First-principles data

Within PBEsol, the (10-10) surface plane of PdNiSn$_2$ in P-3m1 (13.9 Å film) is found to have an E$_{surf}$ of 1.17 J/m^2.
When Si (adamantine, Fd-3m) is measured, the band gap is 1.12 eV (300 K). Within r2SCAN+SOC, silicon (Si) in P2$_1$/m is found to have a calculated maximum gap around the Fermi energy of 1.008 eV and a calculated gap between the highest occupied and lowest unoccupied levels of 1.008 eV.
Within PBEsol, the (010) surface plane of V$_4$W$_5$ in C2/m (8.6 Å film) is found to have a work function of 4.85 eV.
Within PBEsol, SrMgBi2 in I4/mmm is found to have a cell volume per atom of 30.8 A^3/atom.
The (100) surface plane of Al$_2$BP$_2$As in I-4m2 (5.5 Å film) was studied in r2SCAN, where its average distance from each atom to its closest neighbor equals 2.199 Å, its film thickness t from the outermost nuclear positions equals 4.463 Å and its minimum interatomic distance equals 1.945 Å.
The (100) surface plane of Ir$_4$Ni in I4/m (8.9 Å film) was studied in HSE06 (remark: doubtful: it includes the strain energy of another functional's geometry), where its E$_{surf}$ equals 3.45 J/m^2.
Within sX-LDA, BeHg$_2$PbS$_4$ in P-42m is found to have a median optical transition energy of 4.964 eV.
Within r2SCAN, a neutral Mg vacancy (V$_{\mathrm{Mg}}$) (next to 8 Ca and 6 Mg) in Ca$_3$Mg$_2$Al in P2/m (48-atom cell, from the pure elements) is found to have a formation energy E$_f$ of 0.84 eV.
A thin (0001)-oriented layer of CrAl$_3$ (about 9 Å thick, with Zn for the outermost Al) was studied in HSE12s, where its net magnetization equals 1.04 μB per atom.
Within r2SCAN, K$_4$Ca$_4$As$_3$P in I4mm is found to have a calculated energy gap of 1.97 eV.
The (110) surface plane of ScAg$_8$ in I4/mmm (18.3 Å film) was studied in r2SCAN, where its E$_{surf}$ equals 0.94 J/m^2.
A neutral Mg-on-Pd antisite (Mg$_{\mathrm{Pd}}$) in Mg$_2$Sc$_2$Pd in I4/mmm (25-atom cell, from the pure elements) was studied in rMS-RPBEl (remark: doubtful: it includes the strain energy of another functional's geometry), where its formation energy E$_f$ equals 2.01 eV.
Within r2SCAN, the (110) surface plane of BaAg$_3$Sb$_2$ in C2/m (8.8 Å film) is found to have an E$_{surf}$ of 0.58 J/m^2.
Within r2SCAN, a neutral Pt vacancy (V$_{\mathrm{Pt}}$) (4-fold site) in Ca$_2$Pt$_3$AlGe$_4$ in P-4m2 (30-atom cell, from the pure elements) is found to have a formation energy E$_f$ of 1.96 eV.
The (010) surface of PbSnS2 in C2/m (4.1 Å film) was studied in HISS, where its calculated direct gap E$_g$,dir equals 2.479 eV.
Within HSE06, the (10-10) surface of Au2In6Sn in P-3m1 (4.0 Å film) is found to have a work function of 3.91 eV.
Within r2SCAN+SOC, the (010) surface plane of YSc$_2$PtGa$_3$Ge$_2$ in Amm2 (17.8 Å film) is found to have a density of electronic states g(E) within roughly 0.2 eV on either side of the Fermi level of 0.320 states/eV per atom.
Within PET-OMAD-S+D3(BJ) (machine-learned potential), TiPdSi in Pnma is found to have a formation energy from the elements of -0.98 eV/atom.
Co$_4$Al$_3$SiGe$_4$ in I-42m was studied in r2SCAN, where its mass per unit volume equals 6.167 g/cm^3, its average distance from each atom to its closest neighbor equals 2.386 Å, its a equals 5.582 Å, its lattice parameter c equals 10.98 Å, its average distance from Si to its 4 nearest neighbors equals 2.370 Å and its average distance from Al to its 4 nearest neighbors equals 2.447 Å.
Within PBEsol, the (100) surface plane of ordered Sn$_{0.25}$Si$_{0.75}$ in Pmmn (8.1 Å film, hydrogen-capped) is found to have a calculated energy gap of 1.19 eV.
The (100) surface plane of Eu$_2$CN$_2$Cl$_2$ in C2/m (9.4 Å film) was studied in HSE06, where its VBM depth below vacuum equals 2.97 eV.
A neutral Ir vacancy (V$_{\mathrm{Ir}}$) (next to 8 Al, 5 Ir and 1 Pt) in Ir$_3$PtAl$_4$ in P4/mmm (32-atom cell, from the pure elements) was studied in r2SCAN, where its formation energy E$_f$ equals 1.99 eV.
Within r2SCAN, a neutral Y vacancy (8-fold site) in Y4Rh3Au in P4/mmm (32-atom cell) is found to have an average outward movement of the atoms coordinating the defect site of 0.115 Å and a greatest distance moved by any host atom of 0.610 Å.
Within PET-OMat-S (machine-learned potential), Y4CS3 in I4/mmm is found to have a formation energy from the elements of -1.67 eV/atom.
Sr$_2$CN$_2$F$_2$ in P-3m1 was studied in SevenNet-l3i5+D3(BJ) (machine-learned potential), where its elastic modulus C$_{44}$ equals 12.35 GPa, its VRH Poisson's ratio equals 0.342, its polycrystalline P-wave velocity equals 4.753 km s⁻¹, its polycrystalline shear wave velocity equals 2.330 km s⁻¹ and its Θ$_D$ (elastic) equals 302.7 K.
A two-dimensional (2D) nanosheet of BiInTe$_3$ in P2$_1$/m (1 layer) was studied in HSE06+D3, where its calculated energy gap equals 1.08 eV.
Within r2SCAN, Hf substituting for Sc in rock-salt ScN in Fm-3m (6.25% Hf) is found to have a density of electronic states g(E) within roughly 0.4 eV on either side of the Fermi level of 0.073 states/eV per atom.
Within PBEsol, a B-for-O substitution (B$_{\mathrm{O}}$) (site 1 of 2) in BaNi$_4$O$_8$ in R-3m (1 in 16) is found to have a density of electronic states g(E) within roughly 0.4 eV on either side of the Fermi level of 0.470 states/eV per atom, a spin polarisation of the electronic states near the Fermi level of 19.30 %, a net magnetic moment of the simulation cell (spin only) of 8.897 Bohr magnetons and a largest local spin magnetic moment μ$_{spin}$ of 1.467 Bohr magnetons.
Cu$_3$SbTe$_4$ in Pmn2$_1$ was studied in r2SCAN, where its cell volume per atom equals 27.8 A^3/atom.
Within optB88-vdW, a Cd-for-Mg substitution (Cd$_{\mathrm{Mg}}$) (next to 4 Mg and 4 Zr) in Mg$_2$ZrRh in F-43m (1 in 16) (remark: doubtful: it includes the strain energy of another functional's geometry) is found to have an energy of substitution of -0.24 eV.
phenacite-type germanium nitride was studied in HSE12s, where its calculated maximum gap around the Fermi energy equals 4.160 eV and its calculated gap between the highest occupied and lowest unoccupied levels equals 4.160 eV.
AuSnBi2 in Pmmn was studied in PET-OMat-S (machine-learned potential), where its formation energy from the elements equals 0.00 eV/atom.